Relaxed structures from a DFT study of Nb on Zr's site next to a vacancy of O in ZrO2 (P21/c)

They can include metastable forms and reference structures, such as a clean host or a free molecule. Learned potentials proposed many of the starting structures, and made any amorphous part.

A periodic cell (NbO95Zr47, charge +1), relaxed in HSE06:
143
Lattice="-4.2653 -10.3944 -5.2491 4.2653 -10.3944 5.2491 -11.1837 5.1972 5.2491" pbc="T T T"
Zr -3.361 -10.184 -3.732
O -4.929 -9.061 -2.769
O -4.474 -11.732 -2.508
O -4.479 -6.527 -2.504
O -7.743 -9.488 -1.856
O -2.604 -14.701 -1.836
O -2.608 -9.499 -1.842
O -2.609 -4.301 -1.829
Zr -6.046 -10.611 -1.534
Zr -6.056 -5.426 -1.527
Zr -3.801 -13.215 -1.094
Zr -8.959 -8.02 -1.1
Zr -3.806 -8.016 -1.104
O -2.102 -17.313 -0.807
O -7.249 -12.085 -0.787
O -2.091 -12.099 -0.786
O -12.424 -6.892 -0.784
O -7.266 -6.884 -0.772
O -2.098 -6.9 -0.792
O -0.26 -19.556 -0.189
O -5.374 -14.336 -0.122
O -0.209 -14.326 -0.121
O -10.529 -9.127 -0.12
O -5.373 -9.131 -0.13
O -0.225 -9.123 -0.123
O -10.534 -3.93 -0.126
O -5.37 -3.934 -0.133
O -0.238 -3.932 -0.121
O -4.916 -11.662 0.12
O -10.082 -6.464 0.121
O -4.925 -6.462 0.127
O -3.041 -13.898 0.784
O -8.189 -8.708 0.775
O -3.039 -8.696 0.784
O -13.375 -3.491 0.779
O -8.185 -3.521 0.767
O -3.033 -3.467 0.755
Zr -1.348 -17.974 1.091
Zr -6.488 -12.766 1.1
Zr -1.343 -12.771 1.1
Zr -11.643 -7.579 1.102
Zr -6.492 -7.575 1.105
Zr -1.339 -7.576 1.092
Zr -11.65 -2.381 1.088
Zr -6.495 -2.382 1.097
Zr -1.317 -2.391 1.114
Zr -4.252 -15.375 1.522
Zr 0.899 -15.375 1.528
Zr -9.4 -10.167 1.529
Zr -4.248 -10.172 1.523
Zr 0.905 -10.169 1.532
Zr -9.402 -4.978 1.525
Zr -4.239 -4.968 1.518
Zr 0.904 -4.989 1.528
Zr -4.251 0.213 1.522
O -2.55 -16.508 1.834
O -7.7 -11.292 1.849
O -2.537 -11.289 1.839
O -12.845 -6.097 1.838
O -2.541 -6.088 1.829
O -7.7 -0.914 1.845
O -2.532 -0.903 1.81
O -7.722 -6.138 1.885
O -5.825 -14.26 2.498
O -0.674 -14.256 2.505
O -10.972 -9.062 2.506
O -5.814 -9.058 2.507
O -0.618 -9.058 2.509
O -10.973 -3.869 2.496
O -5.815 -3.863 2.494
O -0.667 -3.855 2.5
O -5.82 1.33 2.501
O -5.375 -16.926 2.74
O -10.512 -11.729 2.742
O -5.363 -11.727 2.743
O -0.2 -11.728 2.746
O -0.217 -6.531 2.746
O -10.519 -1.342 2.742
O -5.361 -1.332 2.741
O -10.516 -6.531 2.759
O -5.367 -6.521 2.758
O -8.647 -14.697 3.404
O -3.487 -14.691 3.396
O 1.71 -9.577 3.392
O -8.626 -9.453 3.429
O -3.477 -9.483 3.405
O -8.624 -4.269 3.385
O -3.477 -4.282 3.393
O -8.636 0.899 3.413
Zr -6.941 -15.817 3.722
Zr -12.079 -10.614 3.72
Zr -6.939 -10.615 3.725
Zr -1.788 -10.619 3.726
Zr -12.085 -5.41 3.726
Zr -6.936 -5.404 3.732
Zr -1.785 -5.418 3.722
Zr -12.084 -0.224 3.723
Zr -6.934 -0.222 3.728
Zr -9.856 -13.222 4.134
Zr -4.695 -13.219 4.143
Zr 0.432 -13.228 4.126
Zr -9.84 -2.821 4.144
Zr -4.686 -2.81 4.141
Zr -9.845 -7.994 4.172
Zr -4.689 -8.013 4.151
Zr 0.456 -8.013 4.156
Zr -9.848 2.37 4.161
O 2.204 -12.044 4.357
O -8.146 -12.094 4.457
O -2.989 -12.091 4.463
O -2.993 -6.886 4.468
O -8.144 -1.696 4.476
O -8.197 -6.783 4.598
O -6.287 -9.104 5.141
O -1.112 -9.136 5.124
O -6.252 -3.922 5.12
O -10.967 -11.664 5.368
O -5.812 -11.652 5.367
O -0.648 -11.668 5.362
O -10.947 -6.456 5.393
O -5.807 -6.46 5.394
O -0.646 -6.483 5.362
O -10.951 -1.267 5.371
O -5.802 -1.26 5.371
O -10.951 3.921 5.358
O -3.931 -8.709 6.027
O 1.224 -8.712 6.01
O -9.049 -3.556 6.027
O -3.928 -3.502 6.03
O -9.087 1.693 6.032
O -9.101 -8.624 6.102
Zr -7.369 -2.381 6.348
Zr -7.353 -7.583 6.366
Zr -2.233 -7.581 6.351
Zr -5.13 -10.183 6.779
Zr -5.137 -4.954 6.77
O -8.575 -11.277 7.075
O -3.464 -6.123 7.101
O -8.584 -0.913 7.089
O -6.689 -9.062 7.76
O -6.72 -3.875 7.75
O -6.415 -6.524 8.006
Nb -7.869 -5.442 9.003

A periodic cell (NbO95Zr47, net moment 1 μB), relaxed in HSE06:
143
Lattice="-4.2653 -10.3944 -5.2491 4.2653 -10.3944 5.2491 -11.1837 5.1972 5.2491" pbc="T T T"
Zr -3.365 -10.174 -3.738
O -4.934 -9.061 -2.75
O -4.469 -11.729 -2.534
O -4.477 -6.53 -2.496
O -2.606 -14.7 -1.835
O -7.749 -9.492 -1.839
O -2.606 -9.492 -1.845
O -2.6 -4.292 -1.837
Zr -6.046 -10.614 -1.534
Zr -6.049 -5.416 -1.521
Zr -3.804 -13.214 -1.106
Zr -8.956 -8.016 -1.099
Zr -3.811 -8.019 -1.099
O -2.098 -17.291 -0.786
O -7.248 -12.091 -0.789
O -2.096 -12.094 -0.793
O -12.42 -6.893 -0.79
O -7.254 -6.894 -0.781
O -2.103 -6.892 -0.788
O -0.229 -19.564 -0.13
O -5.375 -14.323 -0.125
O -0.232 -14.333 -0.124
O -10.529 -9.128 -0.122
O -5.379 -9.129 -0.123
O -0.226 -9.126 -0.121
O -10.529 -3.934 -0.123
O -5.371 -3.932 -0.121
O -0.24 -3.939 -0.12
O -4.913 -11.656 0.11
O -10.078 -6.464 0.119
O -4.925 -6.464 0.137
O -3.045 -13.89 0.782
O -8.199 -8.694 0.789
O -3.044 -8.697 0.782
O -13.349 -3.492 0.789
O -8.194 -3.503 0.78
O -3.045 -3.492 0.791
Zr -1.343 -17.978 1.095
Zr -6.483 -12.768 1.096
Zr -1.338 -12.771 1.099
Zr -11.648 -7.577 1.096
Zr -6.496 -7.574 1.109
Zr -1.34 -7.579 1.101
Zr -11.642 -2.372 1.092
Zr -6.491 -2.383 1.097
Zr -1.346 -2.375 1.085
Zr -4.245 -15.372 1.52
Zr 0.89 -15.373 1.526
Zr -9.4 -10.176 1.527
Zr -4.25 -10.172 1.525
Zr 0.912 -10.163 1.542
Zr -9.402 -4.975 1.522
Zr -4.251 -4.976 1.534
Zr 0.895 -4.984 1.531
Zr -4.251 0.218 1.523
O -2.541 -16.496 1.839
O -7.691 -11.288 1.836
O -2.544 -11.293 1.837
O -12.844 -6.089 1.829
O -7.698 -6.096 1.844
O -2.548 -6.101 1.842
O -7.694 -0.905 1.837
O -2.548 -0.903 1.843
O -5.82 -14.26 2.497
O -0.671 -14.255 2.504
O -10.973 -9.063 2.5
O -5.819 -9.059 2.505
O -0.67 -9.068 2.496
O -10.968 -3.854 2.501
O -5.819 -3.861 2.502
O -0.671 -3.864 2.502
O -5.815 1.334 2.502
O -5.368 -16.924 2.744
O -10.517 -11.747 2.746
O -5.362 -11.728 2.741
O -0.206 -11.728 2.745
O -10.519 -6.529 2.745
O -0.214 -6.54 2.745
O -10.518 -1.316 2.747
O -5.361 -1.332 2.744
O -5.375 -6.526 2.782
O -8.628 -14.681 3.406
O -3.487 -14.694 3.408
O -8.643 -9.495 3.42
O -3.487 -9.487 3.409
O 1.678 -9.494 3.387
O -8.637 -4.289 3.402
O -3.486 -4.296 3.414
O -8.633 0.893 3.418
Zr -6.936 -15.818 3.724
Zr -12.081 -10.619 3.723
Zr -6.938 -10.618 3.727
Zr -1.784 -10.615 3.724
Zr -12.083 -5.411 3.724
Zr -6.949 -5.416 3.74
Zr -1.78 -5.422 3.726
Zr -12.094 -0.223 3.729
Zr -6.936 -0.218 3.725
Zr -4.693 -13.215 4.146
Zr 0.484 -8.043 4.139
Zr -9.843 -2.813 4.146
Zr -4.689 -2.812 4.143
Zr -9.857 -13.236 4.151
Zr 0.467 -13.201 4.153
Zr -9.846 -8.01 4.152
Zr -4.695 -8.024 4.165
Zr -9.865 2.379 4.163
O -8.143 -12.097 4.461
O -2.989 -12.094 4.459
O 2.162 -12.07 4.469
O -8.151 -6.88 4.47
O -3 -6.885 4.475
O -8.136 -1.701 4.463
O -6.263 -9.139 5.132
O -1.11 -9.132 5.123
O -6.256 -3.93 5.122
O -10.945 3.936 5.296
O -10.955 -11.67 5.374
O -5.803 -11.664 5.37
O -0.661 -11.66 5.371
O -10.948 -6.459 5.377
O -0.659 -6.459 5.371
O -10.956 -1.267 5.372
O -5.805 -1.264 5.373
O -5.821 -6.473 5.462
O -3.916 -8.71 6.03
O 1.221 -8.7 6.033
O -9.073 -3.506 6.019
O -3.929 -3.484 6.035
O -9.1 1.711 6.047
O -9.108 -8.674 6.054
Zr -2.221 -7.573 6.347
Zr -7.377 -2.384 6.349
Zr -7.394 -7.579 6.379
Zr -5.122 -10.172 6.779
Zr -5.129 -4.949 6.775
O -8.571 -11.273 7.081
O -8.504 -6.055 7.118
O -3.461 -6.123 7.109
O -8.58 -0.901 7.084
O -6.718 -3.895 7.749
O -6.656 -8.99 7.765
Nb -7.764 -5.477 8.943

A periodic cell (NbO95Zr47, charge -1, net moment 2 μB), relaxed in HSE06:
143
Lattice="-4.2653 -10.3944 -5.2491 4.2653 -10.3944 5.2491 -11.1837 5.1972 5.2491" pbc="T T T"
Zr -3.375 -10.173 -3.744
O -4.941 -9.065 -2.732
O -4.478 -11.721 -2.521
O -4.476 -6.54 -2.498
O -2.608 -14.693 -1.837
O -7.756 -9.494 -1.832
O -2.603 -9.488 -1.847
O -2.608 -4.318 -1.837
Zr -6.049 -10.613 -1.53
Zr -6.043 -5.414 -1.526
Zr -3.811 -13.21 -1.112
Zr -8.957 -8.013 -1.099
Zr -3.809 -8.022 -1.096
O -2.097 -17.283 -0.783
O -7.25 -12.095 -0.791
O -2.106 -12.087 -0.792
O -12.406 -6.894 -0.798
O -7.25 -6.896 -0.786
O -2.099 -6.9 -0.785
O -0.216 -19.505 -0.082
O -5.378 -14.321 -0.13
O -0.241 -14.324 -0.129
O -10.526 -9.129 -0.123
O -5.38 -9.13 -0.116
O -0.224 -9.127 -0.122
O -10.52 -3.935 -0.125
O -5.378 -3.937 -0.117
O -0.236 -3.945 -0.127
O -4.919 -11.656 0.115
O -10.07 -6.463 0.12
O -4.921 -6.467 0.134
O -3.048 -13.886 0.78
O -8.198 -8.689 0.79
O -3.044 -8.702 0.785
O -13.32 -3.515 0.78
O -8.193 -3.5 0.784
O -3.05 -3.505 0.803
Zr -1.33 -17.987 1.092
Zr -6.491 -12.774 1.096
Zr -1.338 -12.77 1.097
Zr -11.656 -7.573 1.091
Zr -6.495 -7.575 1.106
Zr -1.334 -7.584 1.103
Zr -11.64 -2.375 1.091
Zr -6.484 -2.385 1.096
Zr -1.353 -2.354 1.062
Zr -4.238 -15.373 1.518
Zr 0.893 -15.374 1.523
Zr -9.403 -10.174 1.529
Zr -4.253 -10.174 1.527
Zr -9.401 -4.976 1.522
Zr -4.251 -4.977 1.531
Zr 0.895 -4.971 1.523
Zr -4.25 0.221 1.523
Zr 0.929 -10.173 1.555
O -2.538 -16.487 1.837
O -7.69 -11.284 1.832
O -2.552 -11.297 1.838
O -12.84 -6.089 1.833
O -7.692 -6.09 1.836
O -2.547 -6.106 1.841
O -7.69 -0.903 1.833
O -2.555 -0.897 1.847
O -5.811 -14.258 2.494
O -0.67 -14.26 2.496
O -10.972 -9.054 2.499
O -5.82 -9.058 2.504
O -0.68 -9.07 2.5
O -10.963 -3.856 2.502
O -5.819 -3.863 2.504
O -0.672 -3.861 2.496
O -5.817 1.337 2.5
O -5.362 -16.924 2.742
O -10.512 -11.721 2.75
O -5.366 -11.728 2.745
O -0.22 -11.729 2.747
O -10.515 -6.525 2.744
O -0.21 -6.541 2.743
O -10.512 -1.321 2.748
O -5.363 -1.333 2.746
O -5.374 -6.53 2.776
O -8.6 -14.665 3.395
O -3.485 -14.694 3.412
O -8.64 -9.492 3.412
O -3.491 -9.493 3.411
O 1.683 -9.478 3.386
O -8.634 -4.292 3.403
O -3.49 -4.305 3.419
O -8.634 0.897 3.411
Zr -6.936 -15.814 3.719
Zr -12.082 -10.615 3.724
Zr -6.942 -10.62 3.729
Zr -1.781 -10.616 3.723
Zr -12.083 -5.412 3.723
Zr -6.946 -5.42 3.739
Zr -1.775 -5.422 3.721
Zr -12.089 -0.226 3.728
Zr -6.941 -0.213 3.721
Zr -4.69 -13.214 4.147
Zr 0.493 -8.048 4.135
Zr -4.69 -2.818 4.148
Zr -9.882 2.405 4.146
Zr -9.862 -13.246 4.155
Zr 0.489 -13.196 4.155
Zr -9.848 -8.01 4.15
Zr -4.696 -8.024 4.163
Zr -9.841 -2.817 4.151
O -8.144 -12.089 4.466
O -2.988 -12.095 4.459
O 2.157 -12.128 4.47
O -8.146 -6.89 4.454
O -2.995 -6.891 4.468
O -8.135 -1.698 4.459
O -6.255 -9.146 5.127
O -1.109 -9.132 5.123
O -6.259 -3.937 5.122
O -10.908 3.91 5.342
O -10.95 -11.654 5.372
O -5.8 -11.667 5.371
O -0.662 -11.658 5.373
O -10.957 -6.463 5.371
O -5.818 -6.477 5.445
O -0.662 -6.452 5.371
O -10.953 -1.27 5.372
O -5.805 -1.264 5.373
O -9.103 -8.701 6.035
O -3.915 -8.707 6.029
O 1.214 -8.687 6.043
O -9.065 -3.505 6.019
O -3.933 -3.479 6.035
O -9.092 1.71 6.047
Zr -2.218 -7.57 6.343
Zr -7.393 -7.581 6.378
Zr -7.372 -2.374 6.352
Zr -5.121 -10.171 6.78
Zr -5.143 -4.967 6.784
O -8.572 -11.288 7.085
O -8.576 -6.122 7.087
O -3.451 -6.117 7.097
O -8.58 -0.897 7.084
O -6.693 -3.842 7.746
O -6.666 -9.01 7.756
Nb -7.69 -5.482 8.895

A periodic cell (NbO95Zr47, charge +1), relaxed in DD-r2SCAN (20.6% exact exchange):
143
Lattice="-4.2734 -10.3983 -5.2344 4.2734 -10.3983 5.2344 -11.1317 5.1992 5.2344" pbc="T T T"
Zr -3.369 -10.191 -3.719
O -4.934 -9.061 -2.751
O -4.465 -11.737 -2.505
O -4.468 -6.53 -2.5
O -2.622 -14.729 -1.807
O -7.745 -9.512 -1.829
O -2.626 -9.526 -1.813
O -2.624 -4.322 -1.802
Zr -6.034 -10.609 -1.526
Zr -6.044 -5.422 -1.52
Zr -3.797 -13.213 -1.088
Zr -8.94 -8.017 -1.095
Zr -3.802 -8.013 -1.098
O -2.082 -17.342 -0.822
O -7.217 -12.11 -0.8
O -2.073 -12.127 -0.802
O -12.375 -6.917 -0.799
O -7.232 -6.908 -0.787
O -2.079 -6.925 -0.807
O -0.267 -19.564 -0.176
O -5.368 -14.342 -0.112
O -0.218 -14.332 -0.111
O -10.508 -9.132 -0.111
O -5.367 -9.135 -0.12
O -0.232 -9.128 -0.112
O -10.513 -3.932 -0.116
O -5.362 -3.936 -0.123
O -0.245 -3.933 -0.113
O -4.895 -11.663 0.116
O -10.046 -6.464 0.118
O -4.904 -6.461 0.122
O -3.048 -13.878 0.805
O -8.179 -8.689 0.794
O -3.045 -8.674 0.805
O -13.352 -3.467 0.802
O -8.176 -3.499 0.786
O -3.037 -3.449 0.774
Zr -1.337 -17.986 1.09
Zr -6.466 -12.776 1.1
Zr -1.335 -12.78 1.1
Zr -11.606 -7.585 1.102
Zr -6.468 -7.583 1.103
Zr -1.331 -7.583 1.093
Zr -11.612 -2.386 1.089
Zr -6.471 -2.387 1.097
Zr -1.31 -2.394 1.114
Zr -4.236 -15.385 1.521
Zr 0.9 -15.384 1.527
Zr -9.37 -10.175 1.528
Zr -4.233 -10.181 1.522
Zr 0.906 -10.179 1.533
Zr -9.372 -4.984 1.523
Zr -4.223 -4.974 1.517
Zr 0.904 -4.994 1.527
Zr -4.235 0.209 1.521
O -2.519 -16.49 1.811
O -7.656 -11.274 1.829
O -2.507 -11.268 1.817
O -12.785 -6.074 1.815
O -2.51 -6.067 1.807
O -7.656 -0.891 1.824
O -2.504 -0.882 1.792
O -7.678 -6.119 1.863
O -5.807 -14.263 2.501
O -0.67 -14.259 2.507
O -10.939 -9.063 2.509
O -5.797 -9.058 2.51
O -0.614 -9.061 2.511
O -10.941 -3.867 2.499
O -5.797 -3.862 2.496
O -0.664 -3.854 2.503
O -5.802 1.334 2.503
O -5.342 -16.933 2.729
O -10.465 -11.735 2.732
O -5.331 -11.732 2.733
O -0.183 -11.734 2.736
O -10.47 -6.535 2.748
O -5.334 -6.524 2.746
O -0.2 -6.536 2.736
O -10.473 -1.343 2.732
O -5.329 -1.334 2.732
O -8.628 -14.726 3.419
O -3.481 -14.718 3.409
O 1.704 -9.596 3.402
O -8.604 -9.477 3.442
O -3.473 -9.509 3.419
O -8.602 -4.29 3.396
O -3.471 -4.305 3.406
O -8.616 0.877 3.426
Zr -6.906 -15.816 3.715
Zr -12.03 -10.612 3.713
Zr -6.904 -10.613 3.719
Zr -1.769 -10.617 3.719
Zr -12.037 -5.406 3.719
Zr -6.9 -5.4 3.723
Zr -1.765 -5.414 3.714
Zr -12.034 -0.218 3.716
Zr -6.9 -0.216 3.721
Zr -9.814 -13.22 4.127
Zr -4.668 -13.218 4.135
Zr 0.445 -13.227 4.119
Zr -4.663 -8.01 4.143
Zr 0.47 -8.01 4.147
Zr -9.799 -2.816 4.135
Zr -4.659 -2.806 4.134
Zr -9.805 -7.992 4.163
Zr -9.805 2.377 4.152
O 2.226 -12.067 4.336
O -8.091 -12.12 4.429
O -2.947 -12.118 4.433
O -2.951 -6.91 4.439
O -8.088 -1.718 4.448
O -8.144 -6.804 4.571
O -6.258 -9.109 5.136
O -1.097 -9.141 5.118
O -6.223 -3.926 5.116
O -10.908 -11.665 5.35
O -5.768 -11.654 5.349
O -0.619 -11.669 5.345
O -0.617 -6.482 5.344
O -10.895 3.927 5.338
O -10.891 -6.454 5.375
O -5.765 -6.461 5.376
O -10.893 -1.264 5.353
O -5.759 -1.258 5.354
O -3.914 -8.688 6.034
O 1.228 -8.693 6.015
O -9.016 -3.537 6.031
O -3.911 -3.48 6.038
O -9.056 1.719 6.039
O -9.07 -8.605 6.108
Zr -2.201 -7.588 6.336
Zr -7.323 -2.386 6.334
Zr -7.311 -7.59 6.353
Zr -5.093 -10.191 6.763
Zr -5.1 -4.963 6.757
O -8.507 -11.256 7.038
O -3.411 -6.101 7.065
O -8.517 -0.889 7.053
O -6.649 -9.061 7.747
O -6.683 -3.876 7.741
O -6.353 -6.523 7.98
Nb -7.812 -5.441 8.977

A periodic cell (NbO95Zr47, net moment 1 μB), relaxed in DD-r2SCAN (20.6% exact exchange):
143
Lattice="-4.2734 -10.3983 -5.2344 4.2734 -10.3983 5.2344 -11.1317 5.1992 5.2344" pbc="T T T"
Zr -3.372 -10.183 -3.727
O -4.938 -9.063 -2.735
O -4.46 -11.737 -2.531
O -4.467 -6.536 -2.495
O -2.625 -14.73 -1.808
O -7.753 -9.52 -1.811
O -2.624 -9.521 -1.817
O -2.618 -4.317 -1.811
Zr -6.035 -10.613 -1.527
Zr -6.036 -5.414 -1.516
Zr -3.8 -13.214 -1.102
Zr -8.937 -8.014 -1.095
Zr -3.806 -8.017 -1.095
O -2.078 -17.322 -0.803
O -7.214 -12.12 -0.804
O -2.076 -12.124 -0.811
O -12.37 -6.921 -0.808
O -7.22 -6.921 -0.798
O -2.083 -6.919 -0.806
O -0.234 -19.575 -0.123
O -5.368 -14.332 -0.117
O -0.24 -14.34 -0.116
O -10.507 -9.134 -0.114
O -5.372 -9.135 -0.114
O -0.234 -9.132 -0.113
O -10.508 -3.938 -0.116
O -5.365 -3.937 -0.113
O -0.247 -3.942 -0.114
O -4.892 -11.659 0.105
O -10.042 -6.464 0.114
O -4.903 -6.465 0.131
O -3.051 -13.872 0.802
O -8.191 -8.674 0.809
O -3.05 -8.677 0.802
O -13.327 -3.467 0.81
O -8.187 -3.481 0.799
O -3.051 -3.472 0.811
Zr -1.334 -17.992 1.092
Zr -6.459 -12.779 1.095
Zr -1.329 -12.781 1.097
Zr -11.61 -7.585 1.094
Zr -6.473 -7.583 1.107
Zr -1.331 -7.587 1.099
Zr -11.604 -2.379 1.09
Zr -6.467 -2.39 1.095
Zr -1.339 -2.381 1.084
Zr -4.228 -15.385 1.517
Zr 0.892 -15.385 1.523
Zr -9.37 -10.185 1.524
Zr -4.234 -10.181 1.522
Zr 0.915 -10.172 1.539
Zr -9.372 -4.984 1.519
Zr -4.235 -4.984 1.531
Zr 0.895 -4.991 1.527
Zr -4.235 0.212 1.52
O -2.51 -16.481 1.814
O -7.646 -11.269 1.812
O -2.514 -11.274 1.812
O -12.782 -6.067 1.804
O -7.651 -6.075 1.819
O -2.517 -6.08 1.817
O -7.648 -0.881 1.812
O -2.519 -0.882 1.822
O -5.802 -14.265 2.497
O -0.668 -14.26 2.504
O -10.94 -9.063 2.501
O -5.801 -9.06 2.507
O -0.667 -9.07 2.496
O -10.936 -3.854 2.501
O -5.802 -3.862 2.503
O -0.668 -3.864 2.502
O -5.797 1.336 2.502
O -5.334 -16.934 2.731
O -10.469 -11.749 2.733
O -5.33 -11.736 2.729
O -0.189 -11.735 2.732
O -10.471 -6.534 2.732
O -0.195 -6.545 2.732
O -10.471 -1.321 2.733
O -5.329 -1.336 2.732
O -5.342 -6.531 2.769
O -8.609 -14.712 3.42
O -3.482 -14.725 3.42
O -8.624 -9.523 3.433
O -3.483 -9.515 3.421
O 1.671 -9.518 3.393
O -8.617 -4.316 3.414
O -3.481 -4.322 3.427
O -8.615 0.867 3.43
Zr -6.901 -15.819 3.714
Zr -12.033 -10.617 3.714
Zr -6.903 -10.617 3.718
Zr -1.765 -10.615 3.714
Zr -12.034 -5.409 3.714
Zr -6.913 -5.413 3.73
Zr -1.759 -5.419 3.716
Zr -12.043 -0.218 3.718
Zr -6.9 -0.213 3.716
Zr -9.815 -13.233 4.141
Zr -4.666 -13.216 4.136
Zr 0.479 -13.202 4.143
Zr -9.805 -8.008 4.141
Zr 0.496 -8.042 4.128
Zr -9.801 -2.81 4.135
Zr -4.662 -2.809 4.133
Zr -4.669 -8.021 4.156
Zr -9.822 2.383 4.152
O -8.086 -12.125 4.429
O -2.947 -12.124 4.426
O 2.182 -12.094 4.444
O -8.093 -6.908 4.439
O -2.958 -6.912 4.443
O -8.078 -1.726 4.429
O -6.234 -9.145 5.127
O -1.095 -9.138 5.116
O -6.226 -3.934 5.115
O -5.759 -11.666 5.35
O -10.887 3.939 5.279
O -10.897 -11.672 5.354
O -0.633 -11.663 5.351
O -10.889 -6.459 5.357
O -5.777 -6.474 5.441
O -0.628 -6.461 5.35
O -10.897 -1.265 5.351
O -5.761 -1.263 5.353
O -3.901 -8.69 6.036
O 1.224 -8.683 6.036
O -9.04 -3.485 6.022
O -3.914 -3.462 6.042
O -9.078 -8.653 6.059
O -9.07 1.736 6.052
Zr -2.189 -7.582 6.33
Zr -7.331 -2.389 6.332
Zr -7.349 -7.59 6.361
Zr -5.084 -10.183 6.761
Zr -5.092 -4.955 6.759
O -8.501 -11.252 7.04
O -8.512 -0.877 7.044
O -3.406 -6.101 7.069
O -8.438 -6.039 7.08
O -6.675 -3.886 7.733
O -6.618 -8.997 7.751
Nb -7.703 -5.477 8.915

A periodic cell (NbO95Zr47, charge -1, net moment 2 μB), relaxed in DD-r2SCAN (20.6% exact exchange):
143
Lattice="-4.2734 -10.3983 -5.2344 4.2734 -10.3983 5.2344 -11.1317 5.1992 5.2344" pbc="T T T"
Zr -3.382 -10.182 -3.733
O -4.945 -9.067 -2.718
O -4.469 -11.729 -2.517
O -4.467 -6.545 -2.496
O -2.627 -14.722 -1.81
O -7.759 -9.522 -1.805
O -2.622 -9.517 -1.819
O -2.626 -4.343 -1.808
Zr -6.037 -10.613 -1.522
Zr -6.031 -5.412 -1.52
Zr -3.807 -13.21 -1.107
Zr -8.938 -8.011 -1.095
Zr -3.804 -8.02 -1.092
O -2.078 -17.312 -0.799
O -7.216 -12.124 -0.806
O -2.087 -12.117 -0.809
O -12.359 -6.921 -0.815
O -7.216 -6.923 -0.802
O -2.08 -6.927 -0.803
O -0.218 -19.515 -0.078
O -5.371 -14.329 -0.122
O -0.249 -14.332 -0.12
O -10.505 -9.135 -0.115
O -5.374 -9.136 -0.108
O -0.232 -9.133 -0.113
O -10.499 -3.939 -0.117
O -5.373 -3.942 -0.109
O -0.244 -3.948 -0.119
O -4.899 -11.659 0.111
O -10.035 -6.463 0.114
O -4.9 -6.468 0.129
O -3.055 -13.868 0.801
O -8.19 -8.668 0.81
O -3.051 -8.681 0.805
O -13.297 -3.489 0.802
O -8.186 -3.476 0.805
O -3.059 -3.483 0.824
Zr -1.321 -18.001 1.089
Zr -6.468 -12.785 1.095
Zr -1.33 -12.78 1.096
Zr -11.618 -7.581 1.09
Zr -6.471 -7.583 1.105
Zr -1.326 -7.592 1.101
Zr -11.601 -2.381 1.091
Zr -6.462 -2.392 1.096
Zr -1.345 -2.361 1.063
Zr -4.222 -15.385 1.515
Zr 0.894 -15.386 1.521
Zr -9.373 -10.183 1.526
Zr -4.238 -10.184 1.525
Zr -9.37 -4.984 1.519
Zr -4.236 -4.985 1.529
Zr 0.895 -4.978 1.52
Zr -4.235 0.215 1.52
Zr 0.93 -10.181 1.552
O -2.507 -16.471 1.813
O -7.645 -11.265 1.808
O -2.522 -11.278 1.814
O -12.78 -6.067 1.808
O -7.645 -6.068 1.811
O -2.517 -6.085 1.817
O -7.644 -0.878 1.808
O -2.527 -0.876 1.827
O -5.793 -14.263 2.495
O -0.668 -14.264 2.497
O -10.94 -9.054 2.5
O -5.802 -9.059 2.506
O -0.679 -9.071 2.5
O -10.931 -3.856 2.503
O -5.802 -3.863 2.506
O -0.67 -3.861 2.497
O -5.799 1.339 2.501
O -5.329 -16.934 2.729
O -10.465 -11.723 2.738
O -5.334 -11.736 2.733
O -0.204 -11.736 2.734
O -10.467 -6.529 2.731
O -0.192 -6.545 2.73
O -10.465 -1.326 2.735
O -5.33 -1.337 2.734
O -5.341 -6.535 2.764
O -8.58 -14.692 3.41
O -3.48 -14.725 3.425
O -8.621 -9.519 3.424
O -3.487 -9.521 3.424
O 1.675 -9.5 3.392
O -8.615 -4.32 3.416
O -3.485 -4.331 3.432
O -8.615 0.873 3.424
Zr -6.9 -15.815 3.71
Zr -12.034 -10.613 3.716
Zr -6.906 -10.618 3.72
Zr -1.762 -10.615 3.714
Zr -12.034 -5.409 3.714
Zr -6.91 -5.417 3.73
Zr -1.755 -5.419 3.712
Zr -12.039 -0.22 3.718
Zr -6.906 -0.209 3.713
Zr -9.819 -13.24 4.145
Zr -4.663 -13.215 4.137
Zr 0.499 -13.197 4.146
Zr -9.806 -8.008 4.14
Zr 0.505 -8.047 4.124
Zr -9.798 -2.814 4.14
Zr -4.663 -2.815 4.138
Zr -9.838 2.409 4.135
Zr -4.669 -8.022 4.154
O 2.177 -12.153 4.445
O -8.086 -12.115 4.435
O -2.946 -12.125 4.427
O -8.087 -6.92 4.42
O -2.953 -6.919 4.436
O -8.077 -1.724 4.425
O -6.227 -9.152 5.122
O -1.094 -9.138 5.116
O -6.23 -3.941 5.116
O -10.852 3.912 5.327
O -10.892 -11.656 5.353
O -5.755 -11.669 5.351
O -0.634 -11.661 5.354
O -10.899 -6.464 5.351
O -5.775 -6.477 5.424
O -0.632 -6.453 5.35
O -10.894 -1.268 5.352
O -5.761 -1.262 5.353
O -9.072 -8.683 6.039
O -3.9 -8.686 6.035
O 1.217 -8.67 6.046
O -9.033 -3.483 6.022
O -3.918 -3.457 6.042
O -9.061 1.733 6.052
Zr -2.187 -7.579 6.327
Zr -7.326 -2.379 6.336
Zr -7.347 -7.592 6.359
Zr -5.084 -10.182 6.762
Zr -5.107 -4.973 6.77
O -8.503 -11.267 7.046
O -8.511 -6.105 7.043
O -8.513 -0.874 7.046
O -3.397 -6.093 7.058
O -6.629 -9.017 7.743
O -6.647 -3.832 7.73
Nb -7.633 -5.483 8.867
